Computed values

* Bi3La6SbSe2 in C2/m: r2SCAN+rVV10 product of resistivity and electron mean free path along the least favourable axis 31.4 ×10⁻¹⁶ Ω m²
* CsFeIO6 in P312: r2SCAN shifted to the HSE06 gap n⊥c (λ = 589 nm) 1.91, real part of the refractive index for E ∥ c at 589 nm 1.90
* C3CeO13PSr3 in R3m: HSE06 hybrid DFT theoretical band gap Eg 4.8 eV
* Br8Na6Ti in R-3m: r2SCAN+U+rVV10 shifted to the HSE06 gap photon energy at which the direct absorption coefficient reaches 10 μm⁻¹ 5.88 eV, absorption coefficient at 589 nm from direct transitions 0.00 per μm, theoretical maximum power conversion efficiency of a 0.5 μm thick solar cell from direct absorption 0.5 %